| compound | symmetry | case | method | result |
|---|---|---|---|---|
| As<sub>3</sub>SSc<sub>4</sub> | Cmmm | (001) biaxial strain, ε = -1% | HSE06 | lowest optical phonon at the zone centre (negative if imaginary) 115.0 cm⁻¹ |
| As<sub>5</sub>Ga<sub>2</sub>In<sub>3</sub> | R3m | - | N12 | volume 25.9 Å³/atom |
| ScAg2Al3 | P6/mmm | - | PBEsol | formation energy -0.24 eV/atom |
| BaO<sub>4</sub> | C2/c | - | vdW-DF2 | volume 15.2 Å³/atom |
| CLa<sub>2</sub>RhZn | P4/mmm | - | PET-MAD-S 1.6 (machine-learned potential) | formation energy -0.44 eV/atom |
| Sc2PdAl3 | R-3m | - | HSE12s | volume 17.5 Å³/atom |
| CoGe<sub>2</sub>NiSi<sub>2</sub> | R-3m | - | PBEsol | elastic constant C33 238.5 GPa; elastic constant C44 53.32 GPa; Poisson's ratio (Hill average) 0.327; longitudinal speed of sound in a polycrystal 6.009 km/s; transverse speed of sound in a polycrystal 3.047 km/s; elastic Debye temperature 424.8 K |
| CuHfZr<sub>4</sub> | P4/mmm | - | SevenNet-0 (machine-learned potential) | volume 21.3 Å³/atom |